- Ag$_{6}$ZnGa$_{5}$ (space group C2/m, monoclinic), (010)-oriented surface, 8.7 Å film: DFT-HSE06 work function 4.2 eV
- Y$_{2}$IrGe (space group P2$_{1}$/m, monoclinic): DFT-PBEsol (remark: without LO-TO splitting) highest zone-center phonon frequency 207 cm-1
- RbNaTa$_{2}$O$_{6}$ (space group P4/mmm, tetragonal), H$_{i}^{0}$, 30-atom cell: MS-B86bl theoretical widest gap near the Fermi level 2.421 eV, theoretical gap between filled and empty levels 0.000 eV
- CoPdSi (space group P4/nmm, tetragonal): BEEF-vdW (remark: doubtful: it includes the strain energy of another functional's geometry) formation energy -0.5 eV/atom